{"formula": "GaAu2SrGe", "sg": "No. 129", "xc": "DFT-r2SCAN", "real part of the dielectric function at 633 nm": -0.17, "imaginary part of the dielectric function at 633 nm": 17}